Relaxed structures from a DFT study of interstitial C at the C core of the basal 90° Shockley partial in SiC (P63mc)

They can include metastable forms and reference structures, such as a clean host or a free molecule. Learned potentials proposed many of the starting structures, and made any amorphous part.

The defect in the dipole's cell (C449Si448, charge +2), relaxed in r2SCAN:
897
Lattice="19.5304 -20.1947 -1.4829 17.7455 20.1947 1.5496 0 0 12.3107" pbc="T T T"
C 19.086 -17.973 -0.013
Si 20.877 -17.343 -0.003
C 20.971 -15.452 0.012
C 15.681 -15.427 -0.005
Si 17.453 -14.805 0.005
Si 22.759 -14.821 0.022
C 17.496 -12.912 0.021
C 22.809 -12.92 0.037
Si 15.734 -12.283 0.018
Si 21.035 -12.286 0.032
C 10.428 -10.407 0.026
C 15.739 -10.404 0.031
C 21.052 -10.393 0.043
Si 13.968 -9.79 0.032
Si 19.274 -9.766 0.04
C 8.653 -7.933 0.019
C 13.953 -7.913 0.046
Si 10.426 -7.352 0.042
Si 15.714 -7.281 0.047
C 31.81 -5.322 0.032
Si 6.934 -4.835 0.019
Si 28.18 -4.577 0.036
C 7.003 -2.934 0.01
C 33.728 -2.816 0.006
C 28.169 -2.603 0.001
Si 5.292 -2.242 -0.033
Si 31.959 -2.152 -0.015
Si 26.379 -12.308 0.055
C 26.396 -10.396 0.056
Si 24.616 -9.745 0.053
C 19.257 -7.87 0.052
C 24.617 -7.832 0.063
C 29.971 -7.83 0.053
Si 21.029 -7.234 0.059
Si 26.4 -7.178 0.066
C 10.431 -5.49 0.066
C 15.674 -5.4 0.06
C 20.98 -5.343 0.074
C 26.386 -5.258 0.077
Si 12.193 -4.886 0.05
Si 17.423 -4.746 0.067
Si 22.749 -4.694 0.085
C 12.197 -3.049 0.052
C 17.325 -2.853 0.079
C 22.634 -2.801 0.112
Si 15.55 -2.252 0.075
Si 20.813 -2.191 0.099
Si 26.23 -2.075 0.126
C 15.365 -0.362 0.073
C 20.591 -0.307 0.116
Si 13.597 0.235 0.059
Si 18.792 0.317 0.095
Si 10.524 -2.384 0.194
Si 24.052 0.371 0.182
C 25.843 -0.219 0.293
C 11.031 -0.55 0.657
C 29.614 -0.196 1.304
C 12.553 -0.53 1.403
C 8.088 -0.41 1.41
Si 31.402 0.385 1.431
Si 18.228 -17.334 1.527
C 18.319 -15.444 1.543
Si 14.826 -14.779 1.536
C 7.795 -5.465 1.549
C 4.414 -2.87 1.502
C 30.995 -2.762 1.536
Si 7.895 -2.309 1.529
Si 2.68 -2.215 1.494
Si 34.656 -2.189 1.541
Si 29.206 -2.052 1.502
C 2.859 -0.317 1.466
C 34.863 -0.295 1.504
Si 4.642 0.307 1.464
Si 36.658 0.331 1.525
C 4.89 2.192 1.485
C 31.577 2.274 1.505
Si 6.715 2.804 1.509
Si 33.349 2.88 1.523
Si 28.161 3.024 1.526
C 6.794 4.693 1.523
C 28.173 4.873 1.542
Si 29.943 5.452 1.543
C 12.201 9.768 1.549
Si 10.426 10.435 1.544
C 15.797 12.304 1.535
C 21.103 12.292 1.548
Si 17.58 12.928 1.537
Si 12.239 12.97 1.531
C 17.639 14.822 1.522
C 22.912 14.783 1.542
Si 14.093 15.481 1.513
Si 19.425 15.45 1.525
C 19.541 17.349 1.503
Si 17.792 17.993 1.494
C 23.638 -15.464 1.563
Si 20.097 -14.812 1.552
C 14.853 -12.896 1.554
C 20.147 -12.915 1.567
C 25.479 -12.937 1.591
Si 13.088 -12.274 1.554
Si 18.379 -12.287 1.563
Si 23.703 -12.289 1.581
C 13.087 -10.406 1.568
C 18.39 -10.4 1.576
C 23.723 -10.388 1.589
Si 11.314 -9.804 1.568
Si 16.617 -9.775 1.574
Si 21.941 -9.755 1.585
Si 27.288 -9.746 1.598
C 11.306 -7.937 1.579
C 16.598 -7.887 1.588
C 21.932 -7.853 1.597
C 27.296 -7.821 1.602
Si 7.774 -7.334 1.555
Si 13.069 -7.318 1.591
Si 18.363 -7.253 1.593
Si 23.71 -7.21 1.604
Si 29.079 -7.173 1.591
C 13.044 -5.447 1.609
C 18.312 -5.365 1.608
C 23.672 -5.312 1.619
C 29.092 -5.239 1.578
Si 9.555 -4.873 1.599
Si 14.79 -4.793 1.601
Si 20.071 -4.72 1.616
Si 30.921 -4.663 1.568
Si 25.451 -4.646 1.626
C 9.581 -3.006 1.638
C 14.716 -2.909 1.609
C 19.954 -2.826 1.635
Si 12.953 -2.361 1.589
Si 18.155 -2.212 1.626
C 17.941 -0.325 1.636
Si 16.134 0.293 1.627
C 10.32 2.079 1.647
C 15.936 2.184 1.607
C 21.251 2.23 1.626
C 26.425 2.394 1.634
Si 12.224 2.694 1.6
Si 17.704 2.831 1.61
Si 22.989 2.88 1.634
C 12.194 4.619 1.577
C 17.609 4.718 1.593
C 22.919 4.766 1.605
Si 8.603 5.299 1.565
Si 13.996 5.301 1.581
Si 19.377 5.364 1.596
Si 24.662 5.438 1.594
C 8.626 7.22 1.554
C 13.977 7.215 1.568
C 19.335 7.257 1.58
C 24.642 7.311 1.579
C 29.95 7.323 1.561
Si 12.195 7.856 1.562
Si 17.553 7.874 1.574
Si 22.868 7.902 1.58
Si 28.178 7.925 1.565
C 17.547 9.766 1.558
C 22.858 9.779 1.569
Si 15.772 10.401 1.551
Si 21.089 10.401 1.562
Si 26.398 10.39 1.573
Si 22.873 12.897 1.554
C 25.358 -2.746 1.662
Si 23.499 -2.156 1.656
C 23.227 -0.278 1.707
Si 21.431 0.339 1.66
Si 9.831 0.225 1.817
Si 26.623 0.548 1.875
Si 28.827 0.55 2.807
Si 7.248 0.241 2.949
C 7.003 -2.958 3.042
Si 5.298 -2.254 3.038
C 5.471 -0.352 2.992
C 32.227 -0.265 2.985
Si 2.02 0.323 3.013
Si 34.02 0.346 3.037
C 2.211 2.213 3.021
C 29.001 2.397 3.044
Si 4.015 2.84 3.031
C 16.885 17.36 3.038
C 19.084 -17.972 3.068
Si 20.874 -17.341 3.078
C 15.681 -15.427 3.073
C 20.97 -15.45 3.091
Si 17.453 -14.804 3.082
Si 22.757 -14.818 3.102
C 17.495 -12.912 3.098
C 22.808 -12.918 3.116
Si 15.733 -12.282 3.096
Si 21.034 -12.285 3.11
Si 26.379 -12.305 3.136
C 10.428 -10.407 3.103
C 15.737 -10.403 3.109
C 21.052 -10.392 3.121
C 26.396 -10.394 3.135
Si 13.966 -9.788 3.11
Si 19.274 -9.765 3.118
Si 24.616 -9.745 3.131
C 8.652 -7.935 3.096
C 13.951 -7.911 3.126
C 19.258 -7.87 3.13
C 24.618 -7.831 3.14
C 29.971 -7.83 3.131
Si 10.423 -7.343 3.114
Si 15.71 -7.276 3.129
Si 21.03 -7.234 3.137
Si 26.401 -7.177 3.143
C 10.415 -5.481 3.133
C 15.664 -5.393 3.145
C 31.81 -5.322 3.11
Si 6.932 -4.836 3.074
Si 12.15 -4.819 3.139
Si 17.411 -4.739 3.146
Si 28.181 -4.577 3.114
C 12.092 -2.916 3.148
C 33.728 -2.816 3.084
C 28.17 -2.603 3.079
Si 31.96 -2.152 3.063
C 15.187 -0.358 3.122
Si 13.291 0.232 3.097
C 7.592 2.127 3.053
C 13.188 2.125 3.125
C 34.193 2.236 3.062
Si 14.992 2.789 3.129
Si 30.759 2.943 3.05
C 9.491 4.643 3.129
C 14.914 4.683 3.122
C 20.274 4.738 3.138
C 25.542 4.839 3.134
C 30.806 4.817 3.077
Si 5.906 5.35 3.065
Si 11.3 5.285 3.116
Si 16.698 5.34 3.125
Si 22.03 5.386 3.139
Si 27.297 5.471 3.092
C 11.301 7.207 3.1
C 16.661 7.24 3.112
C 21.994 7.274 3.121
C 27.292 7.334 3.102
Si 9.523 7.865 3.095
Si 14.876 7.861 3.104
Si 20.217 7.884 3.116
Si 25.519 7.92 3.115
C 9.533 9.784 3.085
C 14.877 9.761 3.09
C 20.206 9.77 3.102
C 25.512 9.786 3.112
Si 13.101 10.41 3.085
Si 18.435 10.401 3.094
Si 23.739 10.396 3.107
C 13.123 12.321 3.072
C 18.456 12.297 3.079
C 23.746 12.277 3.095
Si 14.915 12.939 3.071
Si 20.23 12.918 3.083
C 14.971 14.836 3.055
C 20.283 14.809 3.068
Si 22.057 15.425 3.076
Si 16.77 15.461 3.057
C 20.98 -5.343 3.152
C 26.387 -5.258 3.155
Si 22.749 -4.694 3.163
C 17.294 -2.843 3.159
C 22.633 -2.8 3.189
Si 10.317 -2.365 3.233
Si 15.499 -2.239 3.151
Si 20.812 -2.189 3.176
Si 26.231 -2.075 3.204
C 20.589 -0.305 3.192
Si 18.789 0.319 3.168
C 18.608 2.211 3.15
C 23.866 2.263 3.179
Si 9.461 2.734 3.168
Si 20.361 2.852 3.158
Si 25.568 2.975 3.17
Si 24.054 0.372 3.26
C 25.845 -0.219 3.37
C 9.73 -0.546 3.576
C 8.214 -0.554 4.292
C 29.614 -0.196 4.382
Si 4.67 0.304 4.542
Si 31.401 0.384 4.509
Si 18.226 -17.333 4.605
C 23.638 -15.463 4.642
C 18.317 -15.443 4.621
Si 14.825 -14.779 4.614
Si 20.095 -14.81 4.63
C 14.852 -12.896 4.631
C 20.145 -12.914 4.645
Si 13.087 -12.274 4.631
Si 18.378 -12.286 4.641
C 13.086 -10.406 4.644
Si 11.314 -9.802 4.643
Si 7.768 -7.34 4.63
C 7.783 -5.476 4.622
Si 30.922 -4.663 4.646
C 4.421 -2.876 4.582
C 30.995 -2.762 4.614
Si 7.867 -2.39 4.579
Si 2.688 -2.215 4.574
Si 34.656 -2.189 4.62
Si 29.206 -2.052 4.58
C 2.874 -0.318 4.553
C 34.861 -0.295 4.584
Si 36.654 0.332 4.608
C 4.892 2.193 4.57
C 31.577 2.274 4.582
Si 6.722 2.797 4.587
Si 33.348 2.88 4.601
Si 28.161 3.024 4.604
C 6.794 4.693 4.609
C 28.173 4.873 4.62
Si 29.943 5.451 4.62
C 8.625 7.225 4.639
C 13.985 7.228 4.646
C 29.95 7.322 4.639
Si 12.199 7.858 4.638
Si 17.554 7.874 4.648
Si 28.178 7.925 4.642
C 12.202 9.77 4.626
C 17.547 9.766 4.634
C 22.857 9.776 4.646
Si 10.427 10.436 4.622
Si 15.772 10.401 4.627
Si 21.087 10.399 4.639
Si 26.399 10.389 4.65
C 15.796 12.303 4.612
C 21.1 12.289 4.624
Si 17.579 12.927 4.614
Si 22.871 12.893 4.63
Si 12.239 12.971 4.608
C 17.638 14.821 4.6
C 22.909 14.775 4.617
Si 19.423 15.449 4.604
Si 14.093 15.481 4.591
C 19.538 17.347 4.587
Si 17.789 17.992 4.576
C 17.972 19.889 4.554
C 25.479 -12.938 4.671
Si 23.702 -12.288 4.659
C 18.39 -10.399 4.653
C 23.723 -10.387 4.667
Si 16.617 -9.774 4.651
Si 21.941 -9.754 4.663
Si 27.289 -9.745 4.676
C 11.304 -7.933 4.652
C 16.599 -7.886 4.664
C 21.933 -7.853 4.674
C 27.296 -7.82 4.68
Si 13.063 -7.303 4.659
Si 18.363 -7.251 4.669
Si 23.711 -7.21 4.681
Si 29.079 -7.172 4.668
C 13.028 -5.424 4.674
C 18.311 -5.362 4.681
C 23.673 -5.312 4.696
C 29.093 -5.239 4.655
Si 9.548 -4.903 4.682
Si 14.769 -4.765 4.678
Si 20.069 -4.718 4.691
Si 25.452 -4.645 4.703
C 9.557 -3.066 4.745
C 14.663 -2.868 4.691
C 19.949 -2.824 4.708
C 25.359 -2.746 4.739
Si 12.88 -2.271 4.701
Si 18.146 -2.208 4.694
Si 23.499 -2.156 4.733
C 12.535 -0.389 4.734
C 17.914 -0.322 4.687
Si 16.09 0.296 4.665
Si 21.432 0.34 4.733
C 10.48 2.102 4.718
C 15.924 2.188 4.668
C 21.251 2.231 4.702
C 26.425 2.394 4.711
Si 12.286 2.763 4.678
Si 17.697 2.83 4.678
Si 22.989 2.88 4.71
C 12.225 4.66 4.656
C 17.607 4.719 4.667
C 22.919 4.766 4.681
Si 8.603 5.305 4.654
Si 14.013 5.323 4.658
Si 19.376 5.363 4.671
Si 24.662 5.437 4.671
C 19.335 7.257 4.656
C 24.642 7.31 4.657
Si 22.868 7.9 4.657
C 23.228 -0.277 4.783
Si 10.672 0.215 4.924
Si 26.623 0.548 4.953
Si 7.46 0.217 5.915
Si 28.827 0.55 5.885
C 5.593 -0.354 6.029
C 19.083 -17.971 6.144
C 7.008 -2.971 6.133
Si 5.319 -2.251 6.106
Si 31.959 -2.152 6.141
C 32.225 -0.265 6.064
Si 2.027 0.325 6.088
Si 34.018 0.347 6.116
C 7.664 2.113 6.101
C 2.213 2.215 6.1
C 34.191 2.237 6.14
C 29.001 2.397 6.122
Si 4.017 2.841 6.104
Si 30.759 2.943 6.128
Si 5.907 5.349 6.141
C 13.123 12.322 6.15
Si 14.916 12.939 6.149
C 14.971 14.836 6.133
C 20.284 14.807 6.147
Si 16.769 15.461 6.136
C 16.883 17.359 6.118
Si 20.873 -17.34 6.153
C 15.68 -15.426 6.15
C 20.968 -15.449 6.168
Si 17.452 -14.803 6.16
Si 22.756 -14.818 6.178
C 17.494 -12.911 6.176
C 22.806 -12.918 6.193
Si 15.732 -12.281 6.173
Si 21.033 -12.285 6.187
Si 26.382 -12.308 6.212
C 10.429 -10.405 6.181
C 15.736 -10.402 6.186
C 21.052 -10.392 6.198
C 26.398 -10.396 6.213
Si 13.965 -9.786 6.184
Si 19.274 -9.765 6.195
Si 24.618 -9.746 6.209
C 8.65 -7.937 6.174
C 13.949 -7.905 6.194
C 19.259 -7.869 6.205
C 24.618 -7.832 6.218
C 29.971 -7.829 6.209
Si 10.425 -7.354 6.194
Si 15.709 -7.271 6.2
Si 21.03 -7.234 6.213
Si 26.401 -7.177 6.221
C 10.421 -5.497 6.216
C 15.663 -5.385 6.211
C 20.98 -5.342 6.227
C 26.387 -5.258 6.233
C 31.81 -5.321 6.188
Si 6.932 -4.848 6.152
Si 12.156 -4.827 6.218
Si 17.413 -4.737 6.219
Si 22.749 -4.694 6.239
Si 28.181 -4.577 6.192
C 12.099 -2.936 6.246
C 17.301 -2.843 6.23
C 33.727 -2.816 6.163
C 28.17 -2.603 6.156
Si 15.515 -2.231 6.221
Si 20.812 -2.189 6.248
C 15.283 -0.344 6.22
Si 13.48 0.278 6.216
Si 18.782 0.32 6.229
C 13.249 2.166 6.215
C 18.604 2.212 6.221
Si 9.533 2.706 6.221
Si 15.028 2.817 6.21
Si 20.359 2.852 6.233
Si 25.567 2.975 6.247
C 9.518 4.628 6.201
C 14.934 4.705 6.2
C 20.273 4.739 6.215
C 25.542 4.839 6.212
C 30.805 4.817 6.155
Si 11.316 5.297 6.193
Si 16.711 5.351 6.203
Si 22.03 5.385 6.216
Si 27.297 5.471 6.17
C 11.305 7.214 6.179
C 16.669 7.248 6.19
C 21.994 7.273 6.199
C 27.292 7.334 6.18
Si 9.526 7.869 6.174
Si 14.883 7.869 6.182
Si 20.218 7.884 6.193
Si 25.519 7.92 6.192
C 9.534 9.786 6.163
C 14.879 9.766 6.168
C 20.206 9.77 6.179
C 25.512 9.785 6.189
Si 13.102 10.412 6.163
Si 18.435 10.401 6.171
Si 23.738 10.393 6.184
C 18.455 12.297 6.156
C 23.742 12.27 6.172
Si 20.23 12.917 6.16
Si 22.061 15.421 6.152
C 22.633 -2.8 6.264
Si 10.338 -2.401 6.3
Si 26.231 -2.074 6.281
C 20.585 -0.305 6.259
Si 24.053 0.372 6.336
C 23.865 2.263 6.256
C 25.844 -0.219 6.448
C 9.91 -0.565 6.632
C 8.315 -0.542 7.364
C 29.613 -0.195 7.46
Si 7.9 -2.382 7.645
Si 2.697 -2.215 7.646
C 2.908 -0.317 7.614
Si 4.718 0.304 7.573
Si 31.4 0.385 7.587
C 4.917 2.19 7.633
Si 6.752 2.789 7.631
C 17.977 19.889 7.633
Si 18.226 -17.333 7.682
C 23.641 -15.467 7.713
C 18.317 -15.443 7.698
Si 14.825 -14.779 7.691
Si 20.095 -14.81 7.707
C 14.852 -12.896 7.709
C 20.145 -12.914 7.722
C 25.479 -12.942 7.743
Si 13.088 -12.274 7.708
Si 18.378 -12.286 7.718
Si 23.703 -12.289 7.735
C 13.087 -10.406 7.72
C 18.39 -10.399 7.73
C 23.724 -10.389 7.744
Si 11.314 -9.803 7.723
Si 16.617 -9.774 7.727
Si 21.942 -9.755 7.74
C 11.306 -7.933 7.736
C 16.599 -7.885 7.736
Si 7.769 -7.343 7.71
Si 13.069 -7.313 7.734
Si 18.364 -7.252 7.744
Si 29.079 -7.172 7.746
C 7.788 -5.475 7.705
C 13.044 -5.436 7.745
C 29.092 -5.239 7.733
Si 30.921 -4.662 7.723
C 4.433 -2.87 7.655
C 30.994 -2.762 7.692
Si 34.656 -2.189 7.697
Si 29.205 -2.052 7.658
C 34.861 -0.295 7.661
Si 16.16 0.304 7.75
Si 36.655 0.333 7.683
C 31.576 2.274 7.66
Si 33.347 2.88 7.679
Si 28.16 3.023 7.681
C 6.808 4.683 7.677
C 12.242 4.676 7.737
C 17.616 4.725 7.747
C 28.173 4.873 7.698
Si 8.618 5.29 7.723
Si 14.029 5.336 7.736
Si 24.662 5.437 7.749
Si 29.942 5.451 7.698
C 8.63 7.216 7.714
C 13.991 7.237 7.724
C 19.339 7.259 7.735
C 24.642 7.31 7.735
C 29.95 7.322 7.716
Si 12.202 7.862 7.717
Si 17.558 7.879 7.727
Si 22.868 7.9 7.736
Si 28.178 7.926 7.72
C 12.203 9.772 7.704
C 17.548 9.769 7.713
C 22.857 9.775 7.725
Si 10.428 10.438 7.7
Si 15.774 10.404 7.706
Si 21.087 10.399 7.717
Si 26.398 10.388 7.728
C 15.797 12.305 7.691
C 21.1 12.287 7.703
Si 17.58 12.928 7.693
Si 22.87 12.89 7.707
Si 12.239 12.971 7.687
C 17.639 14.821 7.678
C 22.909 14.77 7.696
Si 19.426 15.449 7.681
Si 14.093 15.481 7.669
C 19.542 17.347 7.665
Si 17.792 17.992 7.654
Si 27.289 -9.745 7.753
C 21.933 -7.853 7.751
C 27.296 -7.82 7.757
Si 23.711 -7.21 7.758
C 18.313 -5.363 7.755
C 23.673 -5.312 7.773
Si 9.556 -4.922 7.758
Si 14.785 -4.77 7.752
Si 20.072 -4.719 7.767
Si 25.451 -4.645 7.781
C 9.577 -3.076 7.825
C 14.697 -2.874 7.765
C 19.958 -2.826 7.783
C 25.358 -2.746 7.816
Si 12.934 -2.278 7.765
Si 18.16 -2.209 7.767
Si 23.499 -2.156 7.809
C 12.7 -0.383 7.786
C 17.955 -0.323 7.768
Si 21.429 0.339 7.807
C 10.546 2.087 7.795
C 15.948 2.196 7.752
C 21.248 2.23 7.778
C 26.425 2.394 7.789
Si 12.34 2.79 7.76
Si 17.712 2.837 7.759
Si 22.987 2.88 7.788
C 22.919 4.766 7.759
Si 19.382 5.367 7.75
C 23.225 -0.278 7.858
Si 10.931 0.229 7.895
Si 26.622 0.548 8.031
Si 7.391 0.271 8.929
Si 28.826 0.55 8.963
C 5.59 -0.354 9.102
C 32.225 -0.265 9.141
C 19.086 -17.972 9.219
Si 20.876 -17.342 9.227
C 20.971 -15.451 9.244
C 15.681 -15.426 9.228
Si 17.453 -14.804 9.238
Si 6.941 -4.842 9.231
C 7.03 -2.94 9.212
C 33.727 -2.816 9.24
C 28.169 -2.603 9.234
Si 5.318 -2.253 9.183
Si 31.959 -2.152 9.219
Si 2.04 0.325 9.153
Si 34.018 0.347 9.192
C 7.673 2.11 9.177
C 2.218 2.215 9.169
C 34.191 2.237 9.217
C 29.001 2.397 9.2
Si 4.023 2.837 9.171
Si 30.758 2.943 9.206
C 30.805 4.817 9.233
Si 5.91 5.344 9.211
Si 27.297 5.471 9.247
Si 9.526 7.868 9.249
C 9.535 9.786 9.24
C 14.88 9.768 9.248
Si 13.102 10.412 9.242
C 13.124 12.323 9.228
C 18.456 12.299 9.235
Si 14.916 12.94 9.227
Si 20.231 12.918 9.238
C 14.971 14.836 9.211
C 20.288 14.809 9.225
Si 22.064 15.424 9.226
Si 16.77 15.461 9.213
C 16.884 17.359 9.195
Si 22.758 -14.821 9.253
C 17.496 -12.912 9.254
C 22.808 -12.92 9.269
Si 15.734 -12.283 9.251
Si 21.034 -12.286 9.264
Si 26.38 -12.309 9.286
C 10.428 -10.406 9.259
C 15.739 -10.404 9.263
C 21.052 -10.393 9.276
C 26.397 -10.397 9.289
Si 13.969 -9.792 9.26
Si 19.274 -9.765 9.272
Si 24.617 -9.746 9.286
C 8.653 -7.93 9.255
C 13.955 -7.916 9.269
C 19.258 -7.87 9.283
C 24.618 -7.832 9.296
C 29.971 -7.829 9.286
Si 10.429 -7.35 9.28
Si 15.714 -7.277 9.276
Si 21.03 -7.234 9.291
Si 26.4 -7.177 9.299
C 10.431 -5.481 9.305
C 15.673 -5.393 9.286
C 20.981 -5.343 9.305
C 26.386 -5.258 9.31
C 31.81 -5.322 9.266
Si 12.189 -4.859 9.292
Si 17.423 -4.741 9.296
Si 22.749 -4.694 9.317
Si 28.18 -4.577 9.269
C 12.169 -2.967 9.312
C 17.323 -2.848 9.306
C 22.636 -2.801 9.343
Si 15.547 -2.235 9.297
Si 20.816 -2.19 9.327
C 15.351 -0.346 9.294
C 20.596 -0.306 9.341
Si 13.572 0.279 9.29
Si 18.801 0.319 9.314
C 13.272 2.165 9.301
C 18.609 2.212 9.305
C 23.864 2.263 9.334
Si 9.568 2.682 9.296
Si 15.047 2.822 9.295
Si 20.362 2.853 9.313
Si 25.566 2.975 9.325
C 9.527 4.609 9.276
C 14.941 4.708 9.28
C 20.275 4.739 9.295
C 25.541 4.839 9.289
Si 11.321 5.297 9.271
Si 16.717 5.355 9.282
Si 22.031 5.386 9.295
C 11.305 7.213 9.257
C 16.671 7.25 9.269
C 21.995 7.274 9.278
C 27.292 7.335 9.257
Si 14.885 7.872 9.261
Si 20.219 7.886 9.273
Si 25.519 7.92 9.271
C 20.207 9.771 9.259
C 25.512 9.787 9.269
Si 18.436 10.402 9.251
Si 23.738 10.393 9.262
C 23.743 12.272 9.251
Si 10.427 -2.516 9.352
Si 26.229 -2.075 9.359
Si 24.05 0.371 9.414
C 25.842 -0.219 9.525
C 10.341 -0.55 9.552
C 9.19 -0.394 10.144
C 29.613 -0.196 10.538
C 4.432 -2.863 10.731
Si 2.692 -2.213 10.721
Si 29.205 -2.052 10.735
C 8.01 -0.484 10.689
C 2.899 -0.316 10.685
C 34.863 -0.295 10.736
Si 4.701 0.308 10.672
Si 31.4 0.385 10.665
C 4.907 2.19 10.704
C 31.576 2.274 10.738
Si 6.731 2.79 10.714
C 6.802 4.683 10.745
Si 14.093 15.481 10.746
C 19.545 17.349 10.737
Si 17.795 17.993 10.728
C 17.986 19.89 10.703
Si 18.228 -17.334 10.759
C 23.64 -15.467 10.79
C 18.319 -15.444 10.775
Si 14.825 -14.779 10.769
Si 20.097 -14.812 10.785
C 14.853 -12.896 10.787
C 20.147 -12.915 10.8
C 25.48 -12.941 10.82
Si 13.089 -12.274 10.786
Si 18.379 -12.287 10.796
Si 23.703 -12.29 10.812
C 13.088 -10.406 10.799
C 18.391 -10.4 10.808
C 23.723 -10.389 10.821
Si 11.315 -9.806 10.801
Si 16.618 -9.776 10.805
Si 21.941 -9.755 10.818
Si 27.288 -9.746 10.831
C 11.31 -7.938 10.813
C 16.599 -7.888 10.816
C 21.932 -7.853 10.829
C 27.296 -7.821 10.835
Si 7.776 -7.328 10.791
Si 13.077 -7.329 10.811
Si 18.364 -7.254 10.823
Si 23.71 -7.21 10.836
Si 29.079 -7.172 10.824
C 13.061 -5.464 10.819
C 7.799 -5.443 10.79
C 18.315 -5.366 10.835
C 29.092 -5.239 10.811
Si 14.799 -4.787 10.83
Si 20.074 -4.721 10.846
Si 30.921 -4.663 10.801
C 14.734 -2.893 10.838
C 30.994 -2.762 10.769
Si 7.867 -2.476 10.784
Si 34.656 -2.189 10.773
C 12.825 -0.414 10.824
Si 16.181 0.299 10.839
Si 36.658 0.332 10.756
C 15.947 2.19 10.841
Si 12.344 2.788 10.84
Si 17.713 2.836 10.844
Si 33.348 2.88 10.757
Si 28.16 3.024 10.759
C 12.239 4.67 10.815
C 17.614 4.723 10.827
C 22.919 4.766 10.838
C 28.173 4.873 10.776
Si 8.61 5.295 10.79
Si 14.027 5.332 10.815
Si 19.381 5.366 10.83
Si 24.662 5.437 10.827
Si 29.942 5.452 10.776
C 8.628 7.218 10.784
C 13.989 7.233 10.801
C 19.337 7.259 10.814
C 24.642 7.31 10.813
C 29.95 7.323 10.794
Si 12.2 7.86 10.796
Si 17.557 7.877 10.807
Si 22.868 7.901 10.815
Si 28.177 7.926 10.798
C 12.203 9.77 10.782
C 17.548 9.768 10.793
C 22.858 9.778 10.804
Si 10.427 10.437 10.778
Si 15.773 10.402 10.786
Si 21.088 10.401 10.796
Si 26.399 10.391 10.807
C 15.797 12.304 10.769
C 21.103 12.292 10.781
Si 17.581 12.928 10.771
Si 22.874 12.896 10.786
Si 12.239 12.971 10.764
C 17.641 14.822 10.756
C 22.916 14.782 10.774
Si 19.427 15.45 10.758
C 23.672 -5.312 10.852
Si 9.574 -4.883 10.856
Si 25.451 -4.646 10.859
C 9.613 -2.982 10.923
C 19.962 -2.827 10.863
C 25.358 -2.746 10.895
Si 12.981 -2.317 10.851
Si 18.167 -2.212 10.851
Si 23.498 -2.157 10.889
C 17.968 -0.326 10.854
C 23.225 -0.278 10.939
Si 21.43 0.338 10.891
C 10.541 2.063 10.901
C 21.249 2.23 10.859
C 26.425 2.394 10.866
Si 22.988 2.88 10.867
Si 26.621 0.548 11.108
Si 11.148 0.265 11.214
Si 28.826 0.55 12.04
C 5.5 -0.342 12.227
C 32.227 -0.265 12.218
Si 2.029 0.324 12.231
C 2.216 2.213 12.247
Si 7.263 0.292 12.279
Si 34.02 0.347 12.269
C 7.614 2.14 12.255
C 34.193 2.237 12.294
C 29.001 2.397 12.277
Si 4.019 2.837 12.253
Si 30.759 2.943 12.283
C 9.5 4.631 12.337
C 30.805 4.817 12.31
Si 5.909 5.345 12.288
Si 11.303 5.288 12.348
Si 27.297 5.471 12.325
C 11.302 7.208 12.334
C 16.665 7.244 12.347
C 27.292 7.335 12.335
Si 9.523 7.865 12.325
Si 14.878 7.863 12.342
Si 25.519 7.921 12.348
C 9.533 9.784 12.316
C 14.877 9.763 12.327
C 20.207 9.771 12.336
C 25.512 9.787 12.345
Si 13.101 10.411 12.32
Si 18.436 10.402 12.329
Si 23.741 10.398 12.34
C 13.124 12.322 12.306
C 18.457 12.299 12.313
C 23.749 12.282 12.329
Si 14.916 12.94 12.305
Si 20.232 12.92 12.316
C 14.971 14.836 12.289
C 20.289 14.812 12.301
Si 22.065 15.428 12.306
Si 16.77 15.461 12.29
C 16.885 17.36 12.269
C 13.239 2.122 12.386
C 18.608 2.21 12.387
C 23.865 2.263 12.412
Si 9.489 2.717 12.373
Si 15.026 2.806 12.38
Si 20.361 2.851 12.394
Si 25.567 2.975 12.403
C 14.926 4.693 12.359
C 20.274 4.738 12.373
C 25.542 4.839 12.367
Si 16.707 5.346 12.363
Si 22.03 5.386 12.373
C 21.994 7.274 12.355
Si 20.218 7.885 12.351
C 17.979 19.889 13.778
